First-principles data

* Mg8PtIn2 (space group Immm): DFT (r2SCAN) abs. cross section per particle volume (small sphere in water, 400–700 nm) 9.3 μm²/μm³, abs. cross section per particle volume (small sphere in water, 700–1350 nm) 4.0 μm²/μm³
* CuPt-ordered InGaP2 (space group R3m): DFT (r2SCAN) principal component of the electric field gradient at the indium site 0.70 ×10²¹ V/m², (V_xx − V_yy)/V_zz at the In site 0.00, magnitude of the In quadrupole coupling constant 13.0 MHz, In NQR frequency ν_NQR (highest line) 2.17 MHz, principal component of the electric field gradient at the gallium site -1.43 ×10²¹ V/m², (V_xx − V_yy)/V_zz at the Ga site 0.00